cubic In<sub>2</sub>O<sub>3</sub>, O–Si complex (O<sub>i</sub>–Si<sub>In</sub>), charge +2, C1 symmetry, local vibrational mode: the 5th highest of 5, in a phonon gap by r²SCAN (remark: its lab check passed, but had no case like this; may lie within the host's longitudinal optical band) -> harmonic frequency ω 271 cm-1, ω<sub>harm</sub> (¹⁶O→¹⁸O at defect O) 269 cm-1, harmonic frequency with the defect's ²⁸Si replaced by ³⁰Si 270 cm-1
ZrO<sub>2</sub>(-111) (monoclinic, hydroxylated, 4.5 bridging OH/nm²), band of the bend of OH bonded to Hf and two Zr (the lower in wavenumber of 2 such; one mode per cell) at the reacting site before the step O-H* + O-HfCl3* → (O)2HfCl2* + HCl (earlier: HfCl4 binds at O-H and loses Cl as HCl), slab model with a cell area of 1.3 nm² by r2SCAN+rVV10 (remark: such values missed their lab check in r2SCAN+rVV10) -> harmonic frequency ω 651 cm-1, ν̃_harm with H replaced by ²H 495 cm-1
2H-MoS<sub>2</sub>, N–F complex (N<sub>S</sub>–F<sub>S</sub>), 2H polytype, at the measured lattice, charge 0, C3v symmetry, local vibrational mode: the highest of 3 by GGA-PBEsol -> harmonic frequency ω 606 cm-1
α-cristobalite SiO<sub>2</sub>(101) slab bearing 4.9 single silanols (≡Si-OH) per square nanometer of surface, band of the C-N stretch of N bonded to C and Mo (mixed with the rock of CH3 bonded to C; skeletal bend at C bonded to three C and N; the lower in wavenumber of 2 such; one mode per cell) at the reacting site after the step O-H* + Mo(NtBu)2(NMe2)2 → O-Mo(NtBu)2(NMe2)* + HNMe2, slab model with a cell area of 1.6 nm² by GGA-PBEsol (remark: such values missed their lab check in r2SCAN+rVV10; the product may have lower forms) -> harmonic frequency ω 1182 cm-1
4H-SiC (P63mc), B on Si's site next to C on Si's site, 4H polytype, charge 0, C1 symmetry, local vibrational mode: the 3rd highest of 5 found about its light atoms, mostly of atoms other than the defect's C and B, in a phonon gap by r²SCAN (remark: its lab check passed, but had no case like this; further local modes may be missing) -> harmonic frequency ω 698 cm-1, harmonic vibrational frequency with the defect's ¹¹B replaced by ¹⁰B 699 cm-1, harmonic wavenumber for ¹²C → ¹³C isotopic substitution at a site 1.64 Å from the B atom of the defect 686 cm-1
clean Cu(110) surface, band of the antisymmetric N-C stretch of CH3 bonded to N (mixed with the rock of CH3 bonded to N; one mode per cell) at the reacting site after the step SiMe3(NMe2) → SiMe3* + NMe2*, slab model with a cell area of 1.1 nm² by GGA-PBEsol (remark: such values missed their lab check in r2SCAN+rVV10; the product may have lower forms) -> harmonic frequency ω 1141 cm-1
(110)-oriented silicon with hydrogen surface termination outside the reaction site, loss peak (mostly the Si-H stretch of SiH bonded to Ge and two Si) in the infrared difference spectrum (after less before, reacting groups only, field normal to the surface, 20 cm-1 line width) of the step GeH4(g) → GeH3* + H* (at two bonded surface atoms (bare Ge and bare Ge)), slab model with a cell area of 1.3 nm² by r2SCAN+rVV10 (remark: the product may have lower forms) -> harmonic frequency ω 2133 cm-1
o-HfO<sub>2</sub> (#29), Si–N complex (Si<sub>Hf</sub>–N<sub>O</sub>), charge -1, at a 4-fold site of O, C1 symmetry, local vibrational mode: the highest of 3 by r²SCAN (remark: its lab check passed, but had no case like this; the structure may be metastable in r2SCAN) -> harmonic frequency ω 883 cm-1, harmonic frequency with the defect's ²⁸Si replaced by ³⁰Si 881 cm-1, localised-mode wavenumber in the harmonic approximation for ¹⁵N rather than ¹⁴N on the defect's N site 875 cm-1, harmonic vibrational frequency with ¹⁸O substituted for ¹⁶O at an O site 1.68 Å from the defect Si atom 862 cm-1
amorphous InGaZnO4 with 6.9 OH per nm², gain peak (mostly the Si-H stretch of SiH2 bonded to two O; the higher in wavenumber of 2 such) in the infrared difference spectrum (after less before, reacting groups only, field normal to the surface, 20 cm-1 line width) of the step O-H* + O-SiH2(NEt2)* → (O)2SiH2* + HNEt2 (earlier: SiH2(NEt2)2 binds at O-H and loses NEt2 as HNEt2), 1.2 nm² cell by r2SCAN+rVV10 (remark: such values missed their lab check in r2SCAN+rVV10; one small patch, and a learned potential made the glass; the product may have lower forms) -> harmonic frequency ω 2213 cm-1
GaSb-I, H–vacancy complex (H<sub>i</sub>–Vac<sub>Sb</sub>), charge +2, C3v symmetry, local vibrational mode: the highest of 2, mainly a stretch of Ga-H by RPBE at r2SCAN's lattice -> vibrational wavenumber in the harmonic approximation using a cell with 64 sites and a single k point 1637 cm-1
hydroxylated α-Al<sub>2</sub>O<sub>3</sub>(0001) surface with 15.3 bridging OH groups per nm², band of the symmetric Si-C stretch of CH3 bonded to Si (one mode per cell) at the reacting site after the step O-H* + SiMe3Cl → O-SiMe3* + HCl, slab model with a cell area of 1.4 nm² by rev-vdW-DF2 (remark: such values missed their lab check in r2SCAN+rVV10; the product may have lower forms; less sure, as it couples to atoms that were held) -> harmonic frequency ω 625 cm-1
bare Mo(110), band of the C-O stretch of O bonded to C and two Mo (the lower in wavenumber of 2 such; one mode per cell) at the reacting site after the step W(CO)6 → W(CO)5* + CO*, 1.1 nm² cell by r2SCAN+rVV10 (remark: such values missed their lab check in r2SCAN+rVV10; the product may have lower forms) -> harmonic frequency ω 1086 cm-1
bare (0001) surface of β-Si<sub>3</sub>N<sub>4</sub>, band of the C-H stretch of CH3 bonded to Si (the lower in wavenumber of 2 such; one mode per cell) at the reacting site after the step SiMe3(NMe2) → SiMe3* + NMe2*, slab model with a cell area of 1.5 nm² by GGA-PBEsol (remark: such values missed their lab check in r2SCAN+rVV10; the product may have lower forms) -> harmonic frequency ω 2932 cm-1
wurtzite GaN (#186), Be–P complex (Be<sub>i</sub>–P<sub>N</sub>), charge +2, Cs symmetry, local vibrational mode: the 3rd highest of 6, mostly of atoms other than the defect's Be, in a phonon gap by r²SCAN (remark: its lab check passed, but had no case like this) -> harmonic frequency ω 505 cm-1
AlN(10-10) with all Al on-top sites singly occupied by OH and all N on-top sites by H, band of the symmetric C-H stretch of CH3 bonded to Si (3 modes per cell) at the reacting site after the step O-H* + SiMe3(NMe2) → O-SiMe3* + HNMe2, slab model with a cell area of 0.9 nm² by rev-vdW-DF2 (remark: the product may have lower forms) -> intensity-weighted centroid of the harmonic frequencies 2925 cm-1
bare Ir(111), band of the antisymmetric deformation of CH3 bonded to Al (2 modes per cell) at the reacting site before the step Cl* + AlMe2* → AlMe2Cl (earlier: AlMe2Cl monomer dissociates at its bond to Cl), 1.0 nm² cell by rev-vdW-DF2 (remark: such values missed their lab check in r2SCAN+rVV10) -> intensity-weighted centroid of the harmonic frequencies 1389 cm-1
zinc blende InP, H–S complex (H<sub>i</sub>–S<sub>P</sub>), charge 0, C3v symmetry, local vibrational mode: the 3rd highest of 4 found about its light atoms, 2-fold degenerate, in a phonon gap by RPBE at r2SCAN's lattice (remark: its lab check passed, but had no case like this; the structure may be metastable in r2SCAN) -> vibrational wavenumber in the harmonic approximation using a cell with 64 sites and a single k point 243 cm-1
zinc-blende ZnS(110) with 1 ML of H<sub>2</sub>S (one per surface Zn), one-third dissociated into SH and H, band of the bend of SH bonded to Hf and Zn (the 2nd highest in wavenumber of 4 such; one mode per cell) at the reacting site after the step S-H* + HfCl4 → S-HfCl3* + HCl, slab model with a cell area of 1.2 nm² by GGA-PBEsol (remark: the product may have lower forms) -> harmonic frequency ω 586 cm-1
clean Ru(0001) surface, band of the bend of CH bonded to two C and Co (the 2nd highest in wavenumber of 6 such; one mode per cell) at the reacting site after the step CoCp(CO)2 → Co(C5H5)(CO)* + CO*, slab model with a cell area of 1.0 nm² by r2SCAN+rVV10 (remark: such values missed their lab check in r2SCAN+rVV10; the product may have lower forms) -> harmonic frequency ω 1272 cm-1, ν̃_harm with H replaced by ²H 998 cm-1